Computed values

reaction Rh(MeCp)(chd)* → Rh(MeCp)* + chd* on Rh(111) precovered with 5.7 NH per nm², 1.57 nm² cell, chd: 1,3-cyclohexadiene by rev-vdW-DF2 (remark: DFT didn't follow the whole path) => r(Rh···C) of the scissile bond in the transition structure 2.12 angstrom, imaginary frequency of the transition state (magnitude, rigid slab) 156 cm^-1, total net Bader charge of the adsorbed species in the TS geometry -0.07 e, ZPE correction to the forward barrier -0.09 eV
reaction RhCl(CO)2* → RhCl(CO)* + CO* on Si-terminated MnP-type RhSi(011) (axes b < a < c) precovered with 12.6 H per nm², 1.58 nm² cell by rev-vdW-DF2 (remark: the barrier may be too high, as the path starts above the reactants' lowest state; the saddle has no imaginary mode on a rigid slab; the layer rearranges into a higher form than its reference, and a lower one may exist) => r(Rh···C) of the scissile bond in the transition structure 2.82 angstrom, total net Bader charge of the adsorbed species in the TS geometry -1.19 e, ZPE correction to the forward barrier -0.02 eV